{"compound": "OsSi", "space_group": "Pm-3m", "system": "free-standing 1.03 nm thick (100) film, 7-layer slab, Si-terminated on both sides", "method": "r2SCAN meta-GGA", "remark": "magnetic here, unlike the bulk, perhaps spuriously; functionals differ widely on its moments", "largest atomic magnetic moment [μB]": 0.19, "lowest atomic magnetic moment (negative if opposed to the largest) [μB]": 0.01, "net sum of the atomic magnetic moments (per 7-atom cell) [μB]": 0.78}
{"compound": "Co", "space_group": "P63/mmc", "system": "cleavage through a sheet of Bi on Co sites in the (0001) plane, bismuth sheet concentration 4.78/nm², equivalent to 1 in every 4 primitive planar cells, neutral supercell, split at an interlayer distance of 1.98 Å", "method": "GGA-PBEsol", "largest atomic magnetic moment (at a rigid opening of 0.25 Å) [μB]": 1.72, "largest atomic magnetic moment (at a rigid opening of 0.45 Å) [μB]": 1.74, "largest atomic magnetic moment (at a rigid opening of 0.51 Å) [μB]": 1.75, "largest atomic magnetic moment (at a rigid opening of 0.65 Å) [μB]": 1.76, "largest atomic magnetic moment (at a rigid opening of 0.9 Å) [μB]": 1.77, "largest atomic magnetic moment (at a rigid opening of 1.4 Å) [μB]": 1.78}
{"compound": "TaN", "space_group": "Fm-3m", "system": "free-standing 0.22 nm thick (100) film, thickness of 1 atomic plane", "method": "RPBE on rescaled r²SCAN geometries", "largest atomic magnetic moment [μB]": 0.79, "lowest atomic magnetic moment (negative if opposed to the largest) [μB]": -0.07, "net sum of the atomic magnetic moments (per 2-atom cell) [μB]": 0.72}
{"compound": "Ru", "space_group": "P63/mmc", "system": "cleavage through a sheet of Cr on Ru sites in the (0001) plane, 3.95 Cr per nm² or 1 per 4 primitive cells of the plane, neutral cell, cut between atomic planes 2.13 Å apart", "method": "r2SCAN meta-GGA", "remark": "r2SCAN probably overstates the clean faces' magnetism", "largest atomic magnetic moment (at a rigid opening of 2.2 Å) [μB]": 2.84, "largest atomic magnetic moment (rigidly separated, far apart) [μB]": 2.86}
{"compound": "NbAs", "space_group": "I41md", "system": "free-standing 0.69 nm thick (100) film, 4 atomic layers thick, top surface covered by an ordered nitrogen overlayer at 2.4 atoms nm⁻²", "method": "r2SCAN meta-GGA", "remark": "magnetic here, unlike the bulk, perhaps spuriously; functionals differ widely on its moments", "largest atomic magnetic moment [μB]": 0.23, "lowest atomic magnetic moment (negative if opposed to the largest) [μB]": -0.02, "net sum of the atomic magnetic moments (per 17-atom cell) [μB]": 0.39}